Simulation summary

crystal, space group, method, result
Li3PSe2S2, Fmm2, PET-OMat-S+D3(BJ) (machine-learned potential), Hill-averaged shear modulus G_H 10.99 GPa; E_VRH 29.82 GPa; highest Γ-point phonon frequency of the simulation cell 513.0 cm-1; ΔH_mix relative to Li3PS4 (I-42m) and Li3PSe4 (I-42m) 4.191 meV atom⁻¹
Cu4I3Br, P-43m, GFN1-xTB (tight binding), electron band mass 0.20 m_e